compound	space group	theory	energy of formation [eV per atom]
bismuth magnesium oxide BiMgO3	R3	r²SCAN	-1.8
thallium protactinium oxide TlPaO3	Pm-3m	r²SCAN	-2.9
Nd5Ni2Bi intermetallic	I4/mcm	r²SCAN	-0.4
CdMoTeO6 (cadmium telluromolybdate)	P-42_1m	r2SCAN+U+rVV10	-1.6
SnGe2Sb3	C2/m	optB86b-vdW	0.1
Na6O36PbRu5Sr18	P-3	r²SCAN	-2.4
cadmium tin bromide CdSnBr4	C2/m	r2SCAN+rVV10	-0.9
HoVO4 (holmium vanadate)	I4_1/a	r²SCAN	-3.3
Sr2HoBiO6	P21/c	GGA-PBEsol	-2.5
Na2SrMnV2O8	P21/c	r2SCAN+U	-2.6
K2ZrO3 (potassium metazirconate)	Pnma	r²SCAN	-2.7
fcc Ir	Fm-3m	r²SCAN	0.0